Q: What does r2SCAN meta-GGA give for Ca2MgIr3 (P63/mmc)?
A: The Curie temperature TC is 37 K.

Q: What does HSE06 hybrid DFT give for a nitrogen atom occupying an oxygen lattice site in rhombohedral perovskite LaAlO3?
A: The E(3+/4+) - E_VBM is 0.50 eV, the E_CBM - E(3+/4+) is 4.97 eV, the E(0/3+) - E_VBM is 1.33 eV, the E_CBM - E(0/3+) is 4.13 eV and the E_CBM - E(−/0) is 3.52 eV.